| Formula | Case | Method | Remark | Result |
|---|---|---|---|---|
| amorphous SiO2 with 4.1 OH per nm² | surface Si atom (bonded to 3 O, and to O of the adsorbate; 1.6 Å below the adsorbate-free surface's top heavy atom) beside reacted Hf(OEt)4 (split into C6H15HfO3 (on O) and C2H5O (on Si)), coverage 0.34 per nm² | r2SCAN+rVV10 | one small patch, and a learned potential made the glass; the surface is metastable, as it has a lower form; other products may be lower | shortest bond length Si-O 1.61 Å; longest bond length Si-O 1.63 Å; bond length Si-O (to the adsorbate) 1.64 Å |
| amorphous InGaZnO4 of low density (4.75 g/cm³) | O atom (of a hydroxyl; neighbours Zn at 2.09 Å (which has 4 O), Zn at 2.11 Å (4 O), In at 2.26 Å (6 O); H at 0.975 Å; 0.98 Å from the defect) at interstitial H (charge +1; as a hydroxyl; nearest metals Zn at 2.4 Å, In at 2.5 Å, Zn at 2.6 Å, Ga at 3.3 Å and Ga at 3.7 Å), 1 eV broadening, energy scale calibrated to ZnO's measured peak | LAK with a full core hole on r2SCAN geometries | such values missed their lab check; a learned potential made the glass | onset of the O K-edge absorption (where the cross-section reaches 0.25 Mb) 533.39 eV; centroid of the O K-edge absorption (over 528 to 548 eV) 538.99 eV; peak energy of the O K-edge absorption (1st of 3 peaks) 535.5 eV; peak energy of the O K-edge absorption (2nd of 3 peaks) 536.8 eV; peak energy of the O K-edge absorption (3rd of 3 peaks) 541.2 eV |